Formula, Space group, Functional, Remark, Result
ordered TiSe1.5S0.5 (01-12) surface, "R-3m, No. 166", DFT-r2SCAN, "on the TiSeS side of (01−12), with the saddle 0.01 eV below the gas", dissociative adsorption barrier of gas-phase H2O (r2SCAN) 0.00 eV
GeRu3Si2 (0 0 1) surface, "Pmma, No. 51", DFT-r2SCAN, "on (001), O next to Ge, H to Ru", dissociative adsorption barrier of gas-phase H2O (r2SCAN) 0.93 eV; r2SCAN activation energy for dissociation of adsorbed H2O 1.16 eV; r2SCAN transition-state energy for H2O dissociation 0.93 eV; r2SCAN energy of H2O fragments coadsorbed on neighboring sites 0.06 eV
AuCNbTa (0001) surface, "R-3m, No. 166", DFT-r2SCAN, "on (0001), next to Au", dissociative adsorption barrier of gas-phase H2O (r2SCAN) 1.28 eV; r2SCAN activation energy for dissociation of adsorbed H2O 1.56 eV; r2SCAN transition-state energy for H2O dissociation 1.28 eV; r2SCAN energy of H2O fragments coadsorbed on neighboring sites 0.82 eV
OSb3Y4 (0 0 1) surface, "P4/nmm, No. 129", DFT-r2SCAN, "on the first side of (001), O next to Y, H to Sb and Y", dissociative adsorption barrier of gas-phase H2O (r2SCAN) 0.12 eV; r2SCAN activation energy for dissociation of adsorbed H2O 0.99 eV; r2SCAN transition-state energy for H2O dissociation 0.12 eV; r2SCAN energy of H2O fragments coadsorbed on neighboring sites -0.10 eV